First-principles data

r2SCAN+rVV10 predicts that Ru(EtCp)2 adsorbed on bare anatase TiO2(101) (coverage 0.52 per nm², intact) (remark: the gap nearly closes, so it's sensitive to the cell and method) has a d_min(H_ads-Ti_surf) of 2.40 Å and a largest change in Ru–C bond distance upon adsorption of -0.012 Å.
rev-vdW-DF2 gives atomic H adsorbed on Al-terminated γ-TiAl(110) precovered with 4.4 Al(CH3) per nm² (simulation cell of 1.37 nm² in the surface plane) a d_min(H–Ti), adsorbate H to surface Ti of 1.87 Å and a d_min(H–Al), adsorbate H to surface Al of 1.97 Å.